BaCaAu4Si4 (Cmmm) / LDA (remark: doubtful: it includes the strain energy of another functional's geometry) / formation energy referenced to the I4/mmm phases of CaAu2Si2 and BaAu2Si2: 12.47 meV atom⁻¹